{"formula": "Al2Fe2Bi2O9", "sg": "Pbam, #55", "case": "couplings: orders-hse06, transition: Néel, kelvin: 300", "xc": "UppASD on a fit to orders in HSE06", "Néel temperature that the spin dynamics takes [K]": 33}
{"formula": "FeNaO2", "sg": "Pna21, #33", "xc": "UppASD on a fit to orders in HSE06", "Néel temperature that the spin dynamics takes [K]": 953, "frequency of the highest magnons at 300 K [THz]": 25.1, "width of the highest magnons' line at 300 K [THz]": 1.3}
{"formula": "FeO", "sg": "I4/mmm, #139", "xc": "UppASD on a fit to orders in HSE06", "Néel temperature that the spin dynamics takes [K]": 330, "width of the highest magnons' line at 300 K [THz]": 4.1}